First-principles data

PrNd4N5 in I4 | r2SCAN shifted to the HSE06 gap | static index of refraction (electronic only): 3.43 | ε$_∞$: 11.8 | real refractive index (589 nm): 2.88 | optical anisotropy Δn in the long-wavelength limit: 0.453 | 589 nm birefringence: 0.193 | lowest photon energy with direct absorption coefficient α$_{dir}$ ≥ 1 μm⁻¹: 0.71 eV
CoF3 in I4/mcm | r2SCAN+U shifted to the HSE06 gap | static index of refraction (electronic only): 1.62 | ε$_∞$: 2.64 | real refractive index (589 nm): 1.67 | optical anisotropy Δn in the long-wavelength limit: 0.048 | 589 nm birefringence: 0.054 | Abbe value: 20 [experimental value: CoF3 (R-3c): refractive index 1.726 (at 589 nm, greatest principal value)]
InS$_2$Sn in P-1, no. 2 | r2SCAN+rVV10 shifted to the HSE06 gap | static index of refraction (electronic only): 3.41 | ε$_∞$: 11.7 | real refractive index (589 nm): 3.66 | optical anisotropy Δn in the long-wavelength limit: 0.632 | 589 nm birefringence: 0.672 | lowest photon energy with direct absorption coefficient α$_{dir}$ ≥ 1 μm⁻¹: 1.08 eV
SrRh2O4 in Pmmn | r2SCAN shifted to the HSE06 gap | static index of refraction (electronic only): 2.29 | ε$_∞$: 5.24 | real refractive index (589 nm): 2.39 | optical anisotropy Δn in the long-wavelength limit: 0.231 | 589 nm birefringence: 0.280 | Abbe value: 15
Ca$_4$N$_4$Np in C2/m, no. 12 | r2SCAN shifted to the HSE06 gap | static index of refraction (electronic only): 2.97 | ε$_∞$: 8.84 | real refractive index (589 nm): 2.17 | optical anisotropy Δn in the long-wavelength limit: 0.775 | 589 nm birefringence: 1.028 | lowest photon energy with direct absorption coefficient α$_{dir}$ ≥ 1 μm⁻¹: 1.19 eV
calcium metatantalate in Fm-3m, no. 225 | r2SCAN shifted to the HSE06 gap | static index of refraction (electronic only): 2.09 | ε$_∞$: 4.36 | real refractive index (589 nm): 2.15 | Abbe value: 23 | lowest photon energy with direct absorption coefficient α$_{dir}$ ≥ 1 μm⁻¹: 4.36 eV | calculated energy difference ΔE (absorption onset minus band gap): 0.76 eV
K4GaCl5 in I4/m | r2SCAN+rVV10 shifted to the HSE06 gap | static index of refraction (electronic only): 1.69 | ε$_∞$: 2.84 | real refractive index (589 nm): 1.72 | optical anisotropy Δn in the long-wavelength limit: 0.026 | 589 nm birefringence: 0.039 | Abbe value: 24
Cs3BaPb2F9 in P-3m1 | r2SCAN shifted to the HSE06 gap | static index of refraction (electronic only): 1.60 | ε$_∞$: 2.56 | real refractive index (589 nm): 1.62 | optical anisotropy Δn in the long-wavelength limit: 0.002 | 589 nm birefringence: 0.003 | Abbe value: 37
CaCl$_5$Cs$_2$Li in Cmc2$_1$, no. 36 | r2SCAN+rVV10 shifted to the HSE06 gap | static index of refraction (electronic only): 1.62 | ε$_∞$: 2.62 | real refractive index (589 nm): 1.64 | optical anisotropy Δn in the long-wavelength limit: 0.013 | 589 nm birefringence: 0.014 | Abbe value: 50
Rb5PuO6 in C2/m | r2SCAN shifted to the HSE06 gap | static index of refraction (electronic only): 1.86 | ε$_∞$: 3.47 | real refractive index (589 nm): 1.93 | optical anisotropy Δn in the long-wavelength limit: 0.019 | 589 nm birefringence: 0.023 | Abbe value: 14
Rb3PmHo2Se6 in C2/m | r2SCAN+rVV10 shifted to the HSE06 gap | static index of refraction (electronic only): 2.27 | ε$_∞$: 5.15 | real refractive index (589 nm): 2.41 | optical anisotropy Δn in the long-wavelength limit: 0.110 | 589 nm birefringence: 0.153 | Abbe value: 11
K2PbGeCl6 in R3 | r2SCAN+rVV10 shifted to the HSE06 gap | static index of refraction (electronic only): 1.89 | ε$_∞$: 3.59 | real refractive index (589 nm): 1.97 | optical anisotropy Δn in the long-wavelength limit: 0.039 | 589 nm birefringence: 0.046 | Abbe value: 16